Calculated properties

With r2SCAN meta-GGA, we obtain for CoGaTh [P4/nmm] a V/N of 20.4 Å3/atom.
Calculations on K2O6TaW (210) [Fm-3m] with r2SCAN meta-GGA yield a workfunction of 2.97 eV.
Calculations on the (001) surface of Hg2ScIn3Sn2S12 [C2/m] with r²SCAN+rVV10 yield a surface energy σ of 0.39 J/m2.
Calculations on Hf5KSe8 (20-1) [C2/m] with r2SCAN meta-GGA yield a workfunction of 2.86 eV.
Calculations on the (0001) surface of GeSbTe2I [P321] with r²SCAN+rVV10 yield an ionisation energy of 5.39 eV.
Calculations on a H interstitial defect (H_i) in AlBeGaN4Si [I-4] with r2SCAN meta-GGA yield a H–host binding energy for a single guest atom of -2.97 eV, a ΔV_rel(H_i) of 6.0 Å^3 and a difference in total cell magnetic moment (with minus without one interstitial H atom) of 1 μ_B.
Calculations on a N-on-O substitution (NO) in O4PY [P21/c] with the study of a defect (r²SCAN, along one configuration coordinate) yield a Huang-Rhys factor of the defect of 18.1 and an acceptor emission bandwidth at RT of 0.83 eV.
Calculations on the (112) surface of CuNi3Te4 [C2/m] (no spin) with r²SCAN+rVV10 yield a surface energy σ of 0.47 J/m2.
With r2SCAN meta-GGA, we obtain for the (100) surface of Zr4Fe3RuGe4 [P-42m] a surface energy σ of 1.74 J/m2.
With r²SCAN+rVV10, we obtain for a neutral As vacancy in AsTe3 [R-3m] a M_tot(with vacancy) − M_tot(pristine) of 0.00 μ_B.
Calculations on B2 YIr [Pm-3m] with r2SCAN meta-GGA yield a crystal density of 11.70 g/cc, a cohesion energy of 6.48 eV atom⁻¹ and a density of states at the Fermi energy of 0.251 per eV per atom.
Calculations on YCoGe2 [Cmcm] with r2SCAN meta-GGA yield a V/N of 17.5 Å3/atom.